Simulation summary

r²SCAN gives B2 NiGa (same cell size and shape as NiAl) a magnetic moment per atom of 0.0 μB/atom.
PBEsol gives VIrS4 (P21/c) (pressure: 5 GPa) a magnetic moment per atom of 0.3 μB/atom.
LDA gives Cr2O3S3 (Cmm2) a magnetic moment per atom of 0.5 μB/atom.
PBE gives Sb2TaReO8 (I-4) (remark: doubtful) a magnetic moment per atom of 0.1 μB/atom.
AM05 predicts that Fe2Pd (P-6m2) has a magnetic moment per atom of 1.6 μB/atom.
WC predicts that NiBr2 (R-3m) has a magnetic moment per atom of 0.7 μB/atom.
PBE predicts that Fe6Co6PtNi (P4mm) has a magnetic moment per atom of 2.0 μB/atom.
r²SCAN predicts that Mn2Fe3Pd7 (Fmmm) (same cell size and shape as Mn2Fe3Ni7) (remark: doubtful: it relaxed to a cell whose proportions differ from the given one's by over 8%) has a magnetic moment per atom of 1.6 μB/atom.
PBE gives NiCrSb (F-43m) a magnetic moment per atom of 1.0 μB/atom.
PBE gives Fe5Ni (Cmmm) (+2.25% shear deformation between [100] and [010]) a magnetic moment per atom of 2.2 μB/atom.
PBEsol predicts that Rb2MnSe2 (Ibam) (on the lattice of Rb2MnS2) has a magnetic moment per atom of 1.0 μB/atom.
r²SCAN gives Na2Mn5Si4O14 (P1) a magnetic moment per atom of 0.2 μB/atom.
PBEsol predicts that Mn2CoO3 (Immm) (under biaxial strain of -2.4% in the (001) plane, other dimensions fixed) has a magnetic moment per atom of 1.8 μB/atom.
PBEsol gives Co2NiCu (Imm2) (+2.4% shear deformation between [100] and [010]) a magnetic moment per atom of 1.0 μB/atom.
PBE predicts that LuNiGa4 (Cmcm) has a magnetic moment per atom of 0.0 μB/atom.
PBEsol predicts that ZrMnSn2 (Pmm2) (in the ferromagnetic phase) has a magnetic moment per atom of 0.7 μB/atom.
PBE predicts that LaRu3Pb2 (P6/mmm) (pressure: 3 GPa) has a magnetic moment per atom of 0.1 μB/atom.
PBE predicts that ZrTi2Cr2N5 (R3m) (+1% axial strain in the [0001] direction) has a magnetic moment per atom of 0.4 μB/atom.
PBE predicts that KYMn2O6 (P-6m2) has a magnetic moment per atom of 0.6 μB/atom.
PBEsol gives iron monosilicide (FeSi) (Fm-3m) (remark: not the ground state) a magnetic moment per atom of 0.6 μB/atom. Experiment gives FeSi (phase not stated) a saturation moment per atom of 0.1 μB (5 K, disordered alloy, per Fe atom, magnetisation measurements).
PBEsol predicts that CdZnMn4O8 (F222) has a magnetic moment per atom of 0.0 μB/atom.
PBE+U gives K2SrCo2F8 (R-3m) a magnetic moment per atom of 0.5 μB/atom.
LDA+U predicts that cubic dirubidium hexafluoromanganate has a magnetic moment per atom of 0.3 μB/atom.
PBE+U gives Cs3Mg2MnF9 (P63/mmc) a magnetic moment per atom of 0.3 μB/atom.